{"formula": "monoclinic hafnium(IV) oxide", "case": "Hf self-interstitial, net magnetization 1 μB (q = +1), 0 μB (q = 0), metastable geometry for q = 0", "xc": "HISS", "configuration-coordinate difference ΔQ between the q = +1 and q = 0 equilibrium geometries [amu^½ Å]": 2.60, "maximum displacement of any atom between the q = +1 and q = 0 geometries [Å]": 0.15}